Crystal; Symmetry; System; experiment; Method; Remark; Result
monoclinic GaLiCs2H4F2; C2/m; Sn_Ga, 1 out of 4; -; MS2; -; "calculated largest eigenvalue gap in the neighborhood of the Fermi level 2.190 eV; calculated occupied-unoccupied gap 0.000 eV"
PbSnTe2; R-3m; (11-20) surface, 9.0 Å film; -; GGA-PBEsol; -; electron affinity 4.0 eV
2-manganese tetraphosphide; P-1; (010) surface plane, 21.7-Å-thick slab; -; GGA-PBE; doubtful; "mean nearest-neighbor separation 2.209 Å; vertical distance between the film's topmost and bottommost nuclei 19.93 Å; shortest nearest-neighbor distance 2.134 Å"
HfSSe; -; neutral Se_S in a sheet, 36-atom host supercell; -; HSE06 hybrid DFT; -; ionisation energy 6.3 eV
SbNbS4; P2/m; -; -; DFT-LDA; -; near-Fermi-level density of states (DOS, window half-width ≈ 0.2 eV) 0.197 states/eV per atom
Si7C3Ge4; R3m; -; -; DFT-LDA; -; near-Fermi-level density of states (DOS, window half-width ≈ 0.4 eV) 0.123 states/eV per atom
anti-NiAs-type niobium nitride; -; (11-20) surface plane, 8.9-Å-thick slab; NbN (phase not stated): work function = 3.92 eV; GGA-PBEsol; -; work function Φ 4.0 eV
hexagonal ZnK6Se4; P6_3mc; -; -; GGA-PBE; -; calculated electronic band gap 1.7 eV
monoclinic ordered WS1.5Se0.5; Cm; sheet, number of layers: 3; -; rev-vdW-DF2; doubtful; ionisation energy 4.7 eV
trigonal AlInSbAs; P3m1; Ge_In (next to 3 As and 1 Sb), 1 out of 9; -; PET-OMAD-S (machine-learned potential); -; substitution energy 0.8 eV
monoclinic MoWS2Se2; Cm; -; -; optB88-vdW; -; directionally averaged hole effective mass (harmonic mean) 0.797 m0
monoclinic ordered Sb2Se0.5Te2.5; C2/m; Zn_Sb (next to 3 Se and 3 Te), 1 out of 12; -; PBE+D3(BJ); -; "a-axis lattice constant 7.231 Å; b 4.228 Å; c lattice constant 19.76 Å; mean distance between the dopant and its 6 nearest neighbours 2.896 Å; volume change per atom -1.743 %"
Ruddlesden–Popper Ti2Sr3O7; -; neutral v_Ti, 24-atom host supercell; -; PBEsol+U; -; "M_tot per cell 4 μ_B; highest spin moment of any atom 0.725 μ_B"
rhombohedral ordered Al1.5Ga0.5O3; R3; Zn_Al (site 2 of 3), 1 out of 12; -; RPBE+D3; -; "M_tot per cell 1 μ_B; highest spin moment of any atom 0.098 μ_B"
tetragonal CaPd5Se; P4/mmm; In_Ca, 1 out of 4; -; r2SCAN meta-GGA; -; near-Fermi-level density of states (DOS, window half-width ≈ 0.4 eV) 0.366 states/eV per atom
Al5N2P2As; R3m; (11-20) surface, 5.4 Å film; -; r2SCAN meta-GGA; doubtful: it includes the strain energy of another functional's geometry; E_surf 0.7 J m-2